Relaxed structures from a DFT study of HfCp2(NH)Cl2 adsorbed on Hf/N-terminated HfN(100)

They can include metastable forms and reference structures, such as a clean host or a free molecule. Learned potentials proposed many of the starting structures, and made any amorphous part.

A slab (C10Cl2H11Hf61N61), relaxed in rev-vdW-DF2 with the first 60 atoms held:
145
Lattice="13.205 0 0 -6.2141 11.6514 0 0 0 27.5" pbc="T T F"
N 0.01 0 6
Hf 8.166 0.388 6
N 3.117 0.777 6
Hf 11.273 1.165 6
N 6.224 1.554 6
Hf 1.175 1.942 6
N 9.331 2.33 6
Hf 4.282 2.719 6
N -0.767 3.107 6
Hf 7.389 3.495 6
N 2.34 3.884 6
Hf 10.496 4.272 6
N 5.447 4.661 6
Hf 0.398 5.049 6
N 8.554 5.437 6
Hf 3.505 5.826 6
N -1.544 6.214 6
Hf 6.613 6.603 6
N 1.563 6.991 6
Hf -3.485 7.379 6
N 4.671 7.768 6
Hf -0.378 8.156 6
N 7.778 8.544 6
Hf 2.729 8.933 6
N -2.32 9.321 6
Hf 5.836 9.71 6
N 0.787 10.098 6
Hf -4.262 10.486 6
N 3.894 10.875 6
Hf -1.155 11.263 6
Hf 0.01 0 8.265
N 8.166 0.388 8.265
Hf 3.117 0.777 8.265
N 11.273 1.165 8.265
Hf 6.224 1.554 8.265
N 1.175 1.942 8.265
Hf 9.331 2.33 8.265
N 4.282 2.719 8.265
Hf -0.767 3.107 8.265
N 7.389 3.495 8.265
Hf 2.34 3.884 8.265
N 10.496 4.272 8.265
Hf 5.447 4.661 8.265
N 0.398 5.049 8.265
Hf 8.554 5.437 8.265
N 3.505 5.826 8.265
Hf -1.544 6.214 8.265
N 6.613 6.603 8.265
Hf 1.563 6.991 8.265
N -3.485 7.379 8.265
Hf 4.671 7.768 8.265
N -0.378 8.156 8.265
Hf 7.778 8.544 8.265
N 2.729 8.933 8.265
Hf -2.32 9.321 8.265
N 5.836 9.71 8.265
Hf 0.787 10.098 8.265
N -4.262 10.486 8.265
Hf 3.894 10.875 8.265
N -1.155 11.263 8.265
Hf 8.174 0.384 10.534
Hf 11.263 1.156 10.534
Hf 1.186 1.955 10.514
Hf 4.282 2.744 10.531
Hf 7.379 3.505 10.542
Hf 10.491 4.27 10.53
Hf 0.42 5.063 10.517
Hf 6.595 6.594 10.536
Hf -3.481 7.377 10.527
Hf -0.359 8.145 10.531
Hf 2.725 8.912 10.528
Hf 5.824 9.702 10.51
Hf -4.253 10.486 10.523
Hf -1.153 11.263 10.53
N 0.013 -0.001 10.562
N 3.123 0.786 10.563
N 6.223 1.558 10.575
N 9.325 2.33 10.567
N -0.762 3.111 10.572
N 2.343 3.893 10.558
N 5.438 4.67 10.604
N 8.549 5.44 10.569
Hf 3.491 5.833 10.554
N -1.535 6.21 10.573
N 1.564 6.989 10.604
N 4.665 7.762 10.596
N 7.771 8.543 10.565
N -2.309 9.316 10.569
N 0.79 10.092 10.576
N 3.888 10.86 10.569
Hf 0.024 0.001 12.696
Hf 3.126 0.772 12.707
Hf 6.226 1.555 12.72
Hf 9.333 2.326 12.719
Hf -0.775 3.098 12.709
Hf 8.558 5.439 12.72
Hf -1.556 6.209 12.713
Hf 7.801 8.546 12.7
Hf -2.322 9.325 12.716
N 5.873 9.714 12.749
Hf 0.789 10.106 12.72
N 1.168 1.928 12.796
N 4.293 2.714 12.814
Hf 2.334 3.858 12.776
Hf 5.444 4.677 12.835
N 0.38 5.036 12.771
N 3.493 5.843 12.845
N 6.622 6.624 12.831
Hf 4.678 7.81 12.791
N -0.383 8.155 12.838
N 2.713 8.927 12.778
Hf 3.897 10.867 12.754
N 8.167 0.382 12.868
N 11.282 1.158 12.861
N 7.39 3.499 12.864
N 10.499 4.269 12.862
N -3.479 7.381 12.861
N -4.257 10.491 12.856
N -1.152 11.265 12.861
Hf 1.563 6.985 12.977
H 5.013 10.782 14.825
N 1.489 6.863 15.137
H 5.883 8.274 15.174
Cl 2.202 3.615 15.327
C 4.443 9.986 15.326
Cl 5.184 5.079 15.536
H 0.652 7.356 15.468
C 4.914 8.665 15.501
C 3.37 10.21 16.225
Hf 2.813 5.946 16.259
H 2.786 11.127 16.304
C 4.147 8.071 16.565
C 3.21 9.069 17.002
H 4.651 7.368 17.242
H 0.121 4.901 17.478
H 2.475 8.97 17.794
C 1.068 5.229 17.899
H 2.239 3.327 18.021
H 0.777 7.432 18.143
C 2.184 4.398 18.189
C 1.417 6.56 18.241
C 3.227 5.211 18.687
C 2.751 6.547 18.726
H 4.221 4.875 18.971
H 3.313 7.407 19.078

A slab (C10Cl2H11Hf61N61), relaxed in rev-vdW-DF2 with the first 60 atoms held:
145
Lattice="13.205 0 0 -6.2141 11.6514 0 0 0 27.5" pbc="T T F"
N 0.01 0 6
Hf 8.166 0.388 6
N 3.117 0.777 6
Hf 11.273 1.165 6
N 6.224 1.554 6
Hf 1.175 1.942 6
N 9.331 2.33 6
Hf 4.282 2.719 6
N -0.767 3.107 6
Hf 7.389 3.495 6
N 2.34 3.884 6
Hf 10.496 4.272 6
N 5.447 4.661 6
Hf 0.398 5.049 6
N 8.554 5.437 6
Hf 3.505 5.826 6
N -1.544 6.214 6
Hf 6.613 6.603 6
N 1.563 6.991 6
Hf -3.485 7.379 6
N 4.671 7.768 6
Hf -0.378 8.156 6
N 7.778 8.544 6
Hf 2.729 8.933 6
N -2.32 9.321 6
Hf 5.836 9.71 6
N 0.787 10.098 6
Hf -4.262 10.486 6
N 3.894 10.875 6
Hf -1.155 11.263 6
Hf 0.01 0 8.265
N 8.166 0.388 8.265
Hf 3.117 0.777 8.265
N 11.273 1.165 8.265
Hf 6.224 1.554 8.265
N 1.175 1.942 8.265
Hf 9.331 2.33 8.265
N 4.282 2.719 8.265
Hf -0.767 3.107 8.265
N 7.389 3.495 8.265
Hf 2.34 3.884 8.265
N 10.496 4.272 8.265
Hf 5.447 4.661 8.265
N 0.398 5.049 8.265
Hf 8.554 5.437 8.265
N 3.505 5.826 8.265
Hf -1.544 6.214 8.265
N 6.613 6.603 8.265
Hf 1.563 6.991 8.265
N -3.485 7.379 8.265
Hf 4.671 7.768 8.265
N -0.378 8.156 8.265
Hf 7.778 8.544 8.265
N 2.729 8.933 8.265
Hf -2.32 9.321 8.265
N 5.836 9.71 8.265
Hf 0.787 10.098 8.265
N -4.262 10.486 8.265
Hf 3.894 10.875 8.265
N -1.155 11.263 8.265
Hf 8.167 0.384 10.531
Hf 11.271 1.168 10.527
Hf 1.172 1.947 10.525
Hf 4.291 2.732 10.515
Hf 7.387 3.516 10.524
Hf 10.485 4.279 10.536
Hf 0.397 5.05 10.529
Hf 3.531 5.845 10.524
Hf -3.502 7.372 10.53
Hf -0.381 8.159 10.533
Hf 2.75 8.922 10.537
Hf 5.831 9.681 10.531
Hf -4.266 10.473 10.512
Hf -1.154 11.255 10.532
N 3.116 0.778 10.566
N 6.226 1.558 10.565
N 9.325 2.335 10.569
N -0.773 3.112 10.56
N 2.349 3.895 10.571
N 5.452 4.668 10.561
N 8.545 5.444 10.599
N -1.55 6.216 10.568
Hf 6.601 6.609 10.554
N 1.571 6.991 10.577
N 4.675 7.766 10.615
N 7.773 8.537 10.591
N -2.327 9.315 10.559
N 0.795 10.091 10.573
N 3.9 10.869 10.575
N -6.206 11.641 10.564
Hf 0.007 0.028 12.696
Hf 3.119 0.779 12.702
Hf 6.228 1.544 12.708
Hf 9.332 2.327 12.716
Hf -0.768 3.111 12.711
Hf 2.331 3.88 12.71
Hf -1.542 6.216 12.717
Hf 1.555 6.989 12.719
Hf -2.321 9.313 12.721
Hf 0.778 10.1 12.72
Hf 3.892 10.886 12.72
N 4.272 2.702 12.793
N 7.394 3.479 12.797
Hf 5.438 4.633 12.779
Hf 8.555 5.433 12.836
N 3.494 5.824 12.789
N 6.612 6.61 12.844
N -3.479 7.373 12.8
Hf 7.812 8.567 12.797
N 5.843 9.724 12.807
N -4.261 10.51 12.765
N 8.165 0.387 12.863
N 11.273 1.168 12.86
N 1.178 1.945 12.856
N 10.496 4.27 12.853
N 0.401 5.051 12.861
N -0.379 8.154 12.868
N 2.734 8.931 12.853
N -1.161 11.266 12.864
Hf 4.691 7.764 13.001
H 7.496 9.996 14.878
H -3.012 9.896 14.971
N 4.803 7.658 15.165
Cl 5.279 4.353 15.33
C 8.1 9.274 15.435
Cl 8.341 5.555 15.478
H 3.963 8.105 15.551
C -3.705 9.274 15.554
Hf 6.085 6.627 16.272
C 7.566 8.58 16.587
C -3.342 8.554 16.718
H -2.325 8.334 17.038
H 6.632 8.969 17.01
H 3.318 5.706 17.432
C 8.696 8.19 17.382
C 4.258 6.025 17.875
H 5.388 4.103 18.07
H 4.008 8.241 18.068
C 5.35 5.179 18.212
C 4.624 7.355 18.2
H 8.664 7.648 18.325
C 6.395 5.984 18.718
C 5.943 7.33 18.718
H 7.375 5.634 19.035
H 6.507 8.191 19.062
